Q: What does r2SCAN+rVV10 give for Ba2AgBi in Fm-3m (at 300 K)?
A: The frequency below which phonons contribute 50% of κL in 100 nm grains is 41 1/cm and the frequency below which phonons contribute 90% of κL in 100 nm grains is 76 1/cm.

Task: estimate the DFT-r2SCAN result for CdBeSe2 in I-42d (at 600 K).
Answer: frequency below which phonons contribute 50% of κL in 100 nm grains 44 1/cm and frequency below which phonons contribute 90% of κL in 100 nm grains 156 1/cm

Task: estimate the r2SCAN+rVV10 result for γ′-GaSe in R-3m (at 300 K).
Answer: frequency below which phonons contribute 50% of κL in 100 nm grains 64 1/cm and frequency below which phonons contribute 90% of κL in 100 nm grains 113 1/cm

Q: What does r2SCAN+U give for MgNiPdO4 in Imma (at 600 K)?
A: The frequency below which phonons contribute 50% of κL in 100 nm grains is 97 1/cm and the frequency below which phonons contribute 90% of κL in 100 nm grains is 238 1/cm.

Q: What does DFT-r2SCAN give for BaSrCu₂O₄ in Amm2 (at 600 K)?
A: The frequency below which phonons contribute 50% of κL in 100 nm grains is 70 1/cm and the frequency below which phonons contribute 90% of κL in 100 nm grains is 326 1/cm.

Q: What does DFT-r2SCAN give for LuCu2O4 in C2/c (at 300 K)?
A: The frequency below which phonons contribute 50% of κL in 100 nm grains is 78 1/cm and the frequency below which phonons contribute 90% of κL in 100 nm grains is 248 1/cm.

Task: estimate the r2SCAN+U result for Bi₂AlCrO₆ in R3 (at 600 K).
Answer: frequency below which phonons contribute 50% of κL in 100 nm grains 58 1/cm and frequency below which phonons contribute 90% of κL in 100 nm grains 287 1/cm

Task: estimate the DFT-r2SCAN result for CaBe(PO4)F in P21/c (at 600 K).
Answer: frequency below which phonons contribute 50% of κL in 100 nm grains 94 1/cm and frequency below which phonons contribute 90% of κL in 100 nm grains 496 1/cm